At the PET-OMAD-S (machine-learned potential) level, rhombohedral SnZnO3 [R3c, No. 161] (biaxially strained by +2% in the (0001) plane) shows a strain-induced change in total energy of 8.829 meV per atom and a mean in-plane stress (negative in compression) of 6.223 GPa.

According to MACE-MPA-0+D3(BJ) (machine-learned potential), tetragonal SnTiBa2O6 [P4/mmm, No. 123] (biaxially strained by +3% in the (001) plane) has a strain-induced change in total energy of 20.78 meV per atom and a mean in-plane stress (negative in compression) of 7.668 GPa.